Relaxed structures from a DFT study of the ligand transfer F* + AlCl(CH3)2 → Cl* + AlF(CH3)2, which hands Cl to a top Sc atom (originally bonded to 6 F) on ScF3(100) at its sixfold site

They can include metastable forms and reference structures, such as a clean host or a free molecule. Learned potentials proposed many of the starting structures, and made any amorphous part.

A slab (AlC2ClF90H6Sc30), relaxed in r2SCAN+rVV10 with the first 35 atoms held:
130
Lattice="12.7155 0 0 0 12.7155 0 0 0 27.5" pbc="T T F"
F 8.837 1.39 6.002
F 1.21 3.934 6.002
F 6.298 6.477 6
F 11.379 9.02 6.001
F 3.749 11.561 6.002
Sc 8.912 1.263 7.825
Sc 1.282 3.806 7.824
Sc 6.368 6.349 7.822
Sc 11.455 8.892 7.823
Sc 3.825 11.435 7.824
F 10.866 0.598 7.906
F 0.639 1.844 7.917
F 3.237 3.141 7.907
F 5.725 4.387 7.915
F 8.323 5.684 7.906
F 10.812 6.931 7.918
F 0.694 8.227 7.902
F 3.183 9.474 7.919
F 5.78 10.771 7.904
F 8.268 12.017 7.918
F 4.487 0.663 8.087
F 6.963 1.904 8.101
F 9.573 3.205 8.089
F 12.049 4.447 8.099
F 1.943 5.748 8.091
F 4.419 6.989 8.096
F 7.029 8.292 8.088
F 9.506 9.533 8.1
F 12.117 10.835 8.087
F 1.877 12.076 8.102
Sc 0.005 0.001 8.293
Sc 5.091 2.544 8.293
Sc 10.177 5.087 8.293
Sc 2.548 7.63 8.292
Sc 7.634 10.173 8.293
F 8.984 1.156 10.01
F 1.347 3.692 9.974
F 6.427 6.221 9.969
F 11.535 8.791 9.969
F 3.919 11.317 9.973
F 12.607 0.157 10.202
F 5.01 2.677 10.208
F 10.091 5.223 10.205
F 2.46 7.764 10.208
F 7.53 10.324 10.204
Sc 1.281 3.808 11.926
Sc 6.365 6.347 11.922
F 6.968 8.27 11.947
Sc 11.448 8.89 11.92
Sc 3.825 11.436 11.924
F 1.897 12.046 11.891
F 4.431 0.641 12.012
Sc 8.911 1.258 11.993
F 6.979 1.872 12
F 9.531 3.188 12.022
F 12.075 4.417 11.973
F 1.886 5.732 12.017
F 4.435 6.957 11.983
F 9.527 9.503 11.954
F 12.068 10.817 12.009
F 0.679 1.893 12.201
F 3.186 3.203 12.199
F 5.758 4.441 12.206
F 8.273 5.745 12.219
F 10.849 6.986 12.166
F 0.642 8.293 12.221
F 3.217 9.529 12.194
F 8.304 12.051 12.215
Sc 0.019 12.705 12.23
F 10.837 0.643 12.262
Sc 5.097 2.535 12.274
Sc 10.182 5.076 12.263
Sc 2.55 7.624 12.27
Sc 7.634 10.154 12.262
F 5.723 10.83 12.261
F 8.813 1.4 14.02
F 1.191 3.928 13.997
F 6.271 6.522 13.985
F 11.336 9.032 13.989
F 3.624 11.6 13.99
F 5.102 2.441 14.228
F 10.311 5.034 14.211
F 2.609 7.532 14.227
F 7.708 9.916 14.201
F 0.261 12.533 14.198
F 10.868 0.599 15.776
Sc 1.278 3.819 15.911
Sc 6.359 6.366 15.899
Sc 11.427 8.893 15.902
Sc 3.796 11.456 15.898
F 8.298 12.045 15.909
Sc 8.923 1.238 16.01
F 8.232 5.724 16.046
F 5.658 10.794 15.999
F 0.682 1.902 16.102
F 9.574 3.135 16.145
F 3.135 3.175 16.149
F 5.741 4.492 16.13
F 10.851 7.02 16.121
F 0.592 8.283 16.107
F 3.175 9.587 16.137
F 7.033 1.863 16.23
F 12.093 10.765 16.238
Sc 12.712 12.703 16.21
F 4.423 0.575 16.281
F 12.148 4.393 16.334
Sc 10.175 5.062 16.347
F 1.9 5.668 16.252
F 4.498 6.976 16.279
F 6.992 8.196 16.323
F 9.596 9.506 16.341
Sc 7.622 10.172 16.327
Sc 5.111 2.533 16.376
Sc 2.544 7.629 16.371
F 1.93 12.057 16.397
F 9.32 0.99 17.987
F 7.484 10.399 18.138
F 5.045 2.627 18.202
F 10.06 5.198 18.169
F 2.464 7.725 18.196
Cl 12.336 0.219 18.633
Al 10.199 0.772 19.522
H 10.836 3.259 19.62
H 9.567 11.006 19.659
C 10.488 2.505 20.331
C 9.599 11.848 20.354
H 8.584 11.958 20.749
H 9.568 2.898 20.773
H 11.227 2.447 21.135
H 10.242 11.565 21.192

A slab (AlC2ClF90H6Sc30), relaxed in r2SCAN+rVV10 with the first 35 atoms held:
130
Lattice="12.7155 0 0 0 12.7155 0 0 0 27.5" pbc="T T F"
F 8.837 1.39 6.002
F 1.21 3.934 6.002
F 6.298 6.477 6
F 11.379 9.02 6.001
F 3.749 11.561 6.002
Sc 8.912 1.263 7.825
Sc 1.282 3.806 7.824
Sc 6.368 6.349 7.822
Sc 11.455 8.892 7.823
Sc 3.825 11.435 7.824
F 10.866 0.598 7.906
F 0.639 1.844 7.917
F 3.237 3.141 7.907
F 5.725 4.387 7.915
F 8.323 5.684 7.906
F 10.812 6.931 7.918
F 0.694 8.227 7.902
F 3.183 9.474 7.919
F 5.78 10.771 7.904
F 8.268 12.017 7.918
F 4.487 0.663 8.087
F 6.963 1.904 8.101
F 9.573 3.205 8.089
F 12.049 4.447 8.099
F 1.943 5.748 8.091
F 4.419 6.989 8.096
F 7.029 8.292 8.088
F 9.506 9.533 8.1
F 12.117 10.835 8.087
F 1.877 12.076 8.102
Sc 0.005 0.001 8.293
Sc 5.091 2.544 8.293
Sc 10.177 5.087 8.293
Sc 2.548 7.63 8.292
Sc 7.634 10.173 8.293
F 8.985 1.152 10.01
F 1.341 3.674 9.97
F 6.422 6.215 9.97
F 11.526 8.778 9.976
F 3.922 11.31 9.97
F 12.603 0.188 10.199
F 5.014 2.681 10.208
F 10.101 5.231 10.207
F 2.469 7.781 10.206
F 7.531 10.332 10.203
Sc 1.284 3.809 11.921
Sc 6.367 6.347 11.923
F 6.988 8.264 11.929
Sc 11.449 8.893 11.929
Sc 3.822 11.438 11.919
F 1.904 12.076 11.862
F 4.457 0.634 12.003
Sc 8.912 1.259 11.993
F 6.988 1.895 11.999
F 9.555 3.181 12.015
F 12.084 4.438 11.977
F 1.913 5.728 11.97
F 4.446 6.98 11.996
F 9.534 9.524 11.966
F 12.088 10.812 11.968
F 0.659 1.903 12.244
F 3.18 3.177 12.193
F 5.736 4.449 12.216
F 8.269 5.722 12.212
F 10.828 6.997 12.198
F 0.635 8.271 12.221
F 3.193 9.538 12.203
F 8.283 12.059 12.224
Sc 0.019 12.705 12.221
F 10.831 0.623 12.267
Sc 5.099 2.534 12.273
Sc 10.184 5.077 12.269
Sc 2.55 7.624 12.267
Sc 7.631 10.155 12.257
F 5.712 10.81 12.265
F 8.813 1.415 14.019
F 1.228 4.007 13.98
F 6.301 6.526 13.987
F 11.365 9.071 14.009
F 3.593 11.626 13.979
F 5.099 2.43 14.229
F 10.3 5.02 14.219
F 2.599 7.522 14.223
F 7.701 9.888 14.189
F 0.254 12.44 14.178
F 10.871 0.583 15.742
F 0.714 1.89 15.904
Sc 1.292 3.823 15.887
Sc 6.368 6.362 15.902
Sc 11.428 8.908 15.924
F 5.655 10.793 15.912
Sc 3.795 11.459 15.882
F 8.299 12.036 15.868
Sc 8.93 1.227 16.005
F 5.753 4.484 16.115
F 8.242 5.721 16.083
F 10.861 7.025 16.134
F 0.597 8.305 16.115
F 3.182 9.587 16.125
F 7.04 1.851 16.236
F 9.58 3.121 16.172
F 3.142 3.177 16.162
Sc 0.008 12.713 16.174
F 4.427 0.57 16.292
F 12.157 4.372 16.321
F 1.899 5.673 16.26
F 4.502 6.968 16.263
F 6.99 8.194 16.333
F 9.576 9.5 16.322
Sc 7.607 10.173 16.302
F 12.075 10.786 16.334
Sc 5.119 2.529 16.376
Sc 10.187 5.053 16.361
Sc 2.549 7.631 16.366
F 1.929 12.054 16.394
F 9.337 0.874 17.97
F 7.367 10.453 18.098
F 5.056 2.641 18.2
F 10.101 5.15 18.186
F 2.484 7.735 18.191
Cl 12.435 0.63 18.55
H 10.369 10.632 18.535
Al 10.25 0.312 19.393
C 10.165 11.092 19.507
H 9.19 10.722 19.829
H 10.916 10.716 20.208
H 10.26 2.651 20.401
C 10.065 1.644 20.781
H 9.053 1.65 21.196
H 10.751 1.47 21.613

A slab (AlC2ClF90H6Sc30), relaxed in r2SCAN+rVV10 with the first 35 atoms held:
130
Lattice="12.7155 0 0 0 12.7155 0 0 0 27.5" pbc="T T F"
F 8.837 1.39 6.002
F 1.21 3.934 6.002
F 6.298 6.477 6
F 11.379 9.02 6.001
F 3.749 11.561 6.002
Sc 8.912 1.263 7.825
Sc 1.282 3.806 7.824
Sc 6.368 6.349 7.822
Sc 11.455 8.892 7.823
Sc 3.825 11.435 7.824
F 10.866 0.598 7.906
F 0.639 1.844 7.917
F 3.237 3.141 7.907
F 5.725 4.387 7.915
F 8.323 5.684 7.906
F 10.812 6.931 7.918
F 0.694 8.227 7.902
F 3.183 9.474 7.919
F 5.78 10.771 7.904
F 8.268 12.017 7.918
F 4.487 0.663 8.087
F 6.963 1.904 8.101
F 9.573 3.205 8.089
F 12.049 4.447 8.099
F 1.943 5.748 8.091
F 4.419 6.989 8.096
F 7.029 8.292 8.088
F 9.506 9.533 8.1
F 12.117 10.835 8.087
F 1.877 12.076 8.102
Sc 0.005 0.001 8.293
Sc 5.091 2.544 8.293
Sc 10.177 5.087 8.293
Sc 2.548 7.63 8.292
Sc 7.634 10.173 8.293
F 8.996 1.194 10.02
F 1.286 3.7 10.006
F 6.376 6.261 9.967
F 11.528 8.793 9.959
F 3.92 11.311 9.97
F 12.603 0.206 10.195
F 5.051 2.659 10.206
F 10.166 5.159 10.206
F 2.482 7.769 10.211
F 7.524 10.279 10.207
Sc 6.356 6.35 11.923
Sc 11.448 8.901 11.909
F 12.072 10.823 11.93
Sc 3.825 11.436 11.92
F 1.907 12.077 11.869
F 4.466 0.628 12.015
Sc 8.913 1.262 12.005
F 6.998 1.908 12.027
Sc 1.285 3.81 11.978
F 1.892 5.738 11.993
F 8.259 5.724 12.046
F 4.441 6.988 12.048
F 6.978 8.269 12.032
F 9.527 9.514 11.982
F 3.191 3.166 12.12
F 9.555 3.182 12.125
F 10.848 6.999 12.106
F 8.287 12.061 12.136
F 12.077 4.432 12.152
F 5.724 4.452 12.197
F 0.637 8.297 12.215
F 3.191 9.54 12.207
Sc 0.018 12.707 12.205
F 10.834 0.631 12.278
F 0.656 1.895 12.268
Sc 5.098 2.535 12.275
Sc 10.17 5.097 12.255
Sc 2.54 7.626 12.277
Sc 7.633 10.166 12.272
F 5.714 10.81 12.256
F 8.774 1.265 14.047
F 1.415 3.93 14.029
F 6.386 6.427 14.001
F 11.361 9.048 13.986
F 3.636 11.603 13.989
F 5.092 2.444 14.234
F 10.005 5.329 14.179
F 2.588 7.512 14.236
F 7.731 10.089 14.225
F 0.238 12.347 14.151
F 10.86 0.564 15.774
F 0.637 1.853 15.835
F 12.083 4.516 15.773
F 9.555 3.205 15.86
Sc 6.357 6.371 15.923
Sc 11.431 8.909 15.901
Sc 3.807 11.448 15.895
Sc 8.953 1.301 16.026
Sc 1.239 3.807 15.973
F 5.715 4.497 16.124
F 0.583 8.266 16.089
F 3.174 9.579 16.111
F 5.671 10.813 16.059
Sc 0.018 12.671 16.121
F 3.106 3.135 16.195
F 10.793 7.078 16.231
F 6.994 8.23 16.21
F 8.308 12.122 16.18
F 4.44 0.568 16.28
F 7.061 1.913 16.275
Sc 10.163 5.1 16.263
F 1.88 5.656 16.336
F 8.195 5.741 16.346
F 4.5 6.985 16.29
F 9.604 9.559 16.3
F 12.11 10.75 16.343
Sc 5.095 2.54 16.38
Sc 2.531 7.613 16.375
Sc 7.635 10.199 16.367
F 1.947 12.064 16.393
H 12.392 3.509 17.64
F 12.48 0.301 18.095
F 10.454 4.874 18.069
F 5.014 2.626 18.208
H 1.242 2.685 18.183
F 2.445 7.781 18.197
F 7.503 10.219 18.193
Cl 9.725 1.571 18.492
C 0.274 3.12 18.467
Al 11.902 1.611 19.174
H 0.441 3.94 19.165
C 11.917 1.059 21.024
H 11.48 0.065 21.148
H 0.214 1.028 21.433
H 11.338 1.743 21.649

A slab (ClF89Sc30), relaxed in r2SCAN+rVV10 with the first 35 atoms held:
120
Lattice="12.7155 0 0 0 12.7155 0 0 0 27.5" pbc="T T F"
F 8.837 1.39 6.002
F 1.21 3.934 6.002
F 6.298 6.477 6
F 11.379 9.02 6.001
F 3.749 11.561 6.002
Sc 8.912 1.263 7.825
Sc 1.282 3.806 7.824
Sc 6.368 6.349 7.822
Sc 11.455 8.892 7.823
Sc 3.825 11.435 7.824
F 10.866 0.598 7.906
F 0.639 1.844 7.917
F 3.237 3.141 7.907
F 5.725 4.387 7.915
F 8.323 5.684 7.906
F 10.812 6.931 7.918
F 0.694 8.227 7.902
F 3.183 9.474 7.919
F 5.78 10.771 7.904
F 8.268 12.017 7.918
F 4.487 0.663 8.087
F 6.963 1.904 8.101
F 9.573 3.205 8.089
F 12.049 4.447 8.099
F 1.943 5.748 8.091
F 4.419 6.989 8.096
F 7.029 8.292 8.088
F 9.506 9.533 8.1
F 12.117 10.835 8.087
F 1.877 12.076 8.102
Sc 0.005 0.001 8.293
Sc 5.091 2.544 8.293
Sc 10.177 5.087 8.293
Sc 2.548 7.63 8.292
Sc 7.634 10.173 8.293
F 8.989 1.152 9.979
F 1.326 3.685 9.993
F 6.415 6.246 9.973
F 11.502 8.746 9.975
F 3.887 11.317 9.977
F 12.636 0.19 10.197
F 5.023 2.664 10.207
F 10.121 5.239 10.207
F 2.48 7.797 10.205
F 7.558 10.304 10.21
F 12.058 10.828 11.837
Sc 8.911 1.27 11.932
F 1.892 5.739 11.914
Sc 6.36 6.346 11.929
Sc 11.456 8.905 11.927
Sc 3.822 11.422 11.931
F 4.439 0.626 12.01
F 6.991 1.873 11.99
F 9.519 3.194 12.005
Sc 1.279 3.809 11.969
F 12.061 4.414 12.029
F 4.44 6.965 12.01
F 6.973 8.275 12.019
F 9.529 9.506 12.01
F 1.897 12.05 11.988
F 10.821 0.661 12.232
F 0.669 1.882 12.21
F 3.191 3.179 12.202
F 5.755 4.435 12.196
F 8.27 5.75 12.163
F 10.846 7.004 12.244
F 0.642 8.297 12.216
F 3.211 9.518 12.211
F 5.729 10.825 12.221
F 8.304 12.074 12.196
Sc 0.003 12.701 12.22
Sc 5.092 2.525 12.269
Sc 10.179 5.092 12.267
Sc 2.541 7.608 12.267
Sc 7.638 10.166 12.272
F 8.851 1.404 14.009
F 1.281 4.087 13.991
F 6.307 6.461 13.998
F 11.432 9.193 14.001
F 3.709 11.539 14.002
F 5.19 2.375 14.216
F 10.145 5.016 14.217
F 2.571 7.455 14.223
F 7.714 10.077 14.229
F 12.664 12.228 14.156
F 0.586 1.811 15.038
Sc 8.896 1.309 15.924
Sc 1.194 3.604 15.91
Sc 6.345 6.335 15.914
Sc 11.483 9.021 15.917
Sc 3.793 11.367 15.911
F 3.107 3.03 16.003
Sc 0.064 0.157 16.072
F 12.07 4.347 16.123
F 5.728 4.447 16.094
F 10.847 7.124 16.062
F 0.601 8.303 16.12
F 3.168 9.5 16.134
F 5.672 10.764 16.082
F 8.317 12.128 16.144
F 10.812 0.662 16.152
F 8.215 5.723 16.173
F 1.915 12.056 16.248
F 4.439 0.498 16.292
F 7.037 1.856 16.29
F 9.515 3.152 16.3
Sc 10.198 5.141 16.347
F 1.851 5.508 16.302
F 4.482 6.917 16.282
F 6.99 8.197 16.257
F 9.618 9.579 16.301
Sc 5.053 2.489 16.352
Sc 2.495 7.479 16.365
Sc 7.636 10.166 16.367
F 12.11 10.899 16.436
Cl 0.632 1.859 17.832
F 4.989 2.633 18.173
F 10.228 5.277 18.169
F 2.443 7.655 18.184
F 7.549 10.28 18.19
